First-principles data

| compound | symmetry | theory | result | measured |
|---|---|---|---|---|
| Cs3GaF6 | Fm-3m | DFT-r2SCAN | density 4.66 g/cm³; decomposition energy (negative if stable) 13 meV per atom; atomization energy per atom 4.05 eV per atom | - |
| ZnTe | F-43m | DFT-r2SCAN | clamped-ion dielectric permittivity ε(∞) 7.83 | electronic permittivity = 7.3 (optical dielectric constant) |
| mercury beryllium telluride (Hg3BeTe4) | P-43m, No. 215 | r²SCAN+rVV10 | average volume per atom 31.2 Å³ per atom | - |
| thallium lutetium selenide (TlLuSe2) | R-3m, No. 166 | r²SCAN+rVV10 | density 8.09 g/cm³; decomposition energy (negative if stable) -74 meV per atom; atomization energy per atom 4.61 eV per atom | - |
| intermetallic SrPtAl3 | I4mm, No. 107 | DFT-r2SCAN | ξ_0 (clean limit, r2SCAN) 5990 nm; intrinsic London penetration depth calculated with r²SCAN 42 nm; λ × mean-squared phonon energy 188.8 meV²; logarithmic average phonon frequency ω_log in r2SCAN 16.5 meV | - |
| omeiite (OsAs2) | Pnnm, No. 58 | DFT-r2SCAN | computed minimum direct band gap 1.06 eV | - |
| HgTl2GeSe4 | I-42m, No. 121 | r²SCAN, of the electrons alone | double refraction 0.200; refractive index (RI) 3.032 | - |
| cesium bismuth fluoride (Cs3BiF6) | Fm-3m, No. 225 | DFT-r2SCAN | net magnetic moment μ 0.00 μB per atom | - |